[RPBE on rescaled r²SCAN geometries] ruthenium aluminide (Pm-3m), interstitial-interstitial H–O complex, CsCl-structured host, 108-site supercell, separation 3.76 Å, disjoint first-neighbour shells, local environment of H: 2 Ru, 2 Al and of O: 2 Al, 2 Ru (remark: not checked against measurements): binding energy (positive for attraction) = -0.073 eV
[DFT (r2SCAN)] amorphous In-Ga-Zn oxide (In:Ga:Zn = 1:4:1), 11 O atoms (those within 4 Å of the defect) at interstitial H (charge -1; as H on metal; nearest metals Ga at 1.7 Å, Ga at 1.8 Å, Ga at 2.6 Å, Zn at 2.7 Å and In at 3.1 Å) (remark: not checked against measurements; a learned potential made the glass; usually not the lowest form at this charge; without the cell's charged background, about 0.2 eV higher per unit of positive charge): mean initial-state ΔE_B(O 1s) relative to the same atoms with no defect = -0.09 eV